{"formula": "Ca2BiAs2", "sg": "P4/mbm", "xc": "r²SCAN+rVV10", "optical dielectric constant (real part, 633 nm)": -4.0, "imaginary dielectric function ε2(633 nm)": 17}
{"formula": "La4BiTeSe2", "sg": "P2/m", "xc": "r²SCAN+rVV10", "optical dielectric constant (real part, 633 nm)": 4.5, "imaginary dielectric function ε2(633 nm)": 4.4}
{"formula": "monoclinic ZnIn₂Ga₆", "sg": "P2/m", "xc": "DFT (r2SCAN)", "optical dielectric constant (real part, 633 nm)": -41, "imaginary dielectric function ε2(633 nm)": 28}
{"formula": "HfRuRhGa", "sg": "F-43m", "xc": "DFT (r2SCAN)", "optical dielectric constant (real part, 633 nm)": 8.5, "imaginary dielectric function ε2(633 nm)": 22}
{"formula": "BaMg2AgZn", "sg": "I4mm", "xc": "DFT (r2SCAN)", "optical dielectric constant (real part, 633 nm)": -8.4, "imaginary dielectric function ε2(633 nm)": 12}
{"formula": "tetragonal CaNbRu", "sg": "P4/nmm", "xc": "DFT (r2SCAN)", "optical dielectric constant (real part, 633 nm)": 4.7, "imaginary dielectric function ε2(633 nm)": 19}
{"formula": "orthorhombic SrCaAuSi₃", "sg": "Fmmm", "xc": "DFT (r2SCAN)", "optical dielectric constant (real part, 633 nm)": 15, "imaginary dielectric function ε2(633 nm)": 13}
{"formula": "tetragonal Mg₄Pt₅Ga", "sg": "P4/mmm", "xc": "DFT (r2SCAN)", "optical dielectric constant (real part, 633 nm)": -7.9, "imaginary dielectric function ε2(633 nm)": 16}
{"formula": "orthorhombic Ba₄Cu₃In", "sg": "Pmm2", "xc": "DFT (r2SCAN)", "optical dielectric constant (real part, 633 nm)": -5.3, "imaginary dielectric function ε2(633 nm)": 12}
{"formula": "hexagonal Hf₂Fe₃Si", "sg": "P6₃/mmc", "xc": "DFT (r2SCAN)", "optical dielectric constant (real part, 633 nm)": 0.98, "imaginary dielectric function ε2(633 nm)": 25}
{"formula": "trigonal Co₂AlSi₂", "sg": "P3̄m1", "xc": "DFT (r2SCAN)", "optical dielectric constant (real part, 633 nm)": 2.6, "imaginary dielectric function ε2(633 nm)": 12}
{"formula": "orthorhombic CuSi", "sg": "Pnma", "xc": "DFT (r2SCAN)", "optical dielectric constant (real part, 633 nm)": 20, "imaginary dielectric function ε2(633 nm)": 31}
{"formula": "Ag9Zn2Sn", "sg": "P4/mmm", "xc": "DFT (r2SCAN)", "optical dielectric constant (real part, 633 nm)": -21, "imaginary dielectric function ε2(633 nm)": 6.9}
{"formula": "Ni8ZnGe2", "sg": "C2/m", "xc": "DFT (r2SCAN)", "optical dielectric constant (real part, 633 nm)": -7.8, "imaginary dielectric function ε2(633 nm)": 16}
{"formula": "tetragonal SrMgBi₂", "sg": "I4/mmm", "xc": "r²SCAN+rVV10", "optical dielectric constant (real part, 633 nm)": 8.6, "imaginary dielectric function ε2(633 nm)": 3.8}
{"formula": "La2MgNi3As4", "sg": "P-4m2", "xc": "DFT (r2SCAN)", "optical dielectric constant (real part, 633 nm)": 6.8, "imaginary dielectric function ε2(633 nm)": 16}
{"formula": "tetragonal AgPdTe", "sg": "P4/nmm", "xc": "DFT (r2SCAN)", "optical dielectric constant (real part, 633 nm)": 5.5, "imaginary dielectric function ε2(633 nm)": 2.6}
{"formula": "tetragonal Ni₅Zn₂Sn", "sg": "I4/mmm", "xc": "DFT (r2SCAN)", "optical dielectric constant (real part, 633 nm)": -8.4, "imaginary dielectric function ε2(633 nm)": 14}
{"formula": "monoclinic Ca₂AuSn₂", "sg": "C2/m", "xc": "DFT (r2SCAN)", "optical dielectric constant (real part, 633 nm)": 7.1, "imaginary dielectric function ε2(633 nm)": 22}
{"formula": "tetragonal Ca₅Ag₄Ga", "sg": "P4/mmm", "xc": "DFT (r2SCAN)", "optical dielectric constant (real part, 633 nm)": -8.6, "imaginary dielectric function ε2(633 nm)": 7.6}
{"formula": "orthorhombic LaWMoSi₂C", "sg": "Pmmm", "xc": "DFT (r2SCAN)", "optical dielectric constant (real part, 633 nm)": 3.0, "imaginary dielectric function ε2(633 nm)": 24}
{"formula": "orthorhombic Y₃Ni₂Sn₃", "sg": "Cmcm", "xc": "DFT (r2SCAN)", "optical dielectric constant (real part, 633 nm)": 4.3, "imaginary dielectric function ε2(633 nm)": 16}
{"formula": "tetragonal Pt₁₂AuSb₃", "sg": "P4/mmm", "xc": "DFT (r2SCAN)", "optical dielectric constant (real part, 633 nm)": 6.3, "imaginary dielectric function ε2(633 nm)": 32}
{"formula": "monoclinic Pt₈Cu₂Sn", "sg": "C2/m", "xc": "DFT (r2SCAN)", "optical dielectric constant (real part, 633 nm)": -14, "imaginary dielectric function ε2(633 nm)": 26}
{"formula": "La6Sb3P2Se", "sg": "C2/m", "xc": "r²SCAN+rVV10", "optical dielectric constant (real part, 633 nm)": 7.6, "imaginary dielectric function ε2(633 nm)": 7.8}
{"formula": "tetragonal SrPdAuSi₂", "sg": "I4̄m2", "xc": "DFT (r2SCAN)", "optical dielectric constant (real part, 633 nm)": -4.3, "imaginary dielectric function ε2(633 nm)": 11}
{"formula": "hexagonal HfZrAs", "sg": "P6̄2m", "xc": "DFT (r2SCAN)", "optical dielectric constant (real part, 633 nm)": -6.1, "imaginary dielectric function ε2(633 nm)": 37}
{"formula": "tetragonal CsRh₂As₂", "sg": "I4/mmm", "xc": "DFT (r2SCAN)", "optical dielectric constant (real part, 633 nm)": 11, "imaginary dielectric function ε2(633 nm)": 6.6}
{"formula": "rhombohedral Ti₂Mn₃Fe", "sg": "R3̄m", "xc": "DFT (r2SCAN)", "optical dielectric constant (real part, 633 nm)": -3.1, "imaginary dielectric function ε2(633 nm)": 33}
{"formula": "orthorhombic SrCa₂Au₃", "sg": "Cmmm", "xc": "DFT (r2SCAN)", "optical dielectric constant (real part, 633 nm)": -4.5, "imaginary dielectric function ε2(633 nm)": 3.9}
{"formula": "LaPtAl5", "sg": "P4/mmm", "xc": "DFT (r2SCAN)", "optical dielectric constant (real part, 633 nm)": 1.9, "imaginary dielectric function ε2(633 nm)": 18}
{"formula": "RbSn4S8", "sg": "C2/m", "xc": "r²SCAN+rVV10", "optical dielectric constant (real part, 633 nm)": 5.0, "imaginary dielectric function ε2(633 nm)": 0.07}